DFT results

The removal of one surface atom as SiF2(g) on Si(111), each top Si atom capped by one H, after adsorption of 5.2 HF nm⁻² (in-plane supercell area: 1.15 nm2) was studied in HSE06//r²SCAN+rVV10 (remark: not checked against measurements; a rebuilt layer, which a real surface needn't reach; an upper bound), where its energy required for removal at the least strongly held site found, any ligands being taken from the surface equals 1.14 eV.
the reaction H2O* → OH* + H* on Si-terminated tetragonal MoSi2(112) precovered with 12.1 O per nm² (1.24 nm² cell) was studied in RPBE//rev-vdW-DF2 (remark: the surface itself rearranges; the layer rearranges into a higher form than its reference, and a lower one may exist; the layer has a lower arrangement that the search missed; may include a further rebuilding of the surface), where its E$_a$ of the reverse step, with the products adsorbed apart as the reference equals 1.70 eV.